Calculated properties

PET-OMat-S (machine-learned potential) gives rocksalt SnTe [Fm$\bar{3}$m] ((0001) in-plane biaxial strain of +1.5%) (remark: without LO-TO splitting) an ω$_{max}$(Γ) of 48 1/cm. Measurements on unstrained SnTe (rock salt, Fm-3m) find a zone-centre TO phonon of 3.2 meV, or 25.8 cm⁻¹ (4 K). PBE predicts that half-Heusler PtYSb (ε$_{biax}$ = +2% in the (001) plane, all other strains zero) (remark: without LO-TO splitting) has an ω$_{max}$(Γ) of 168 1/cm.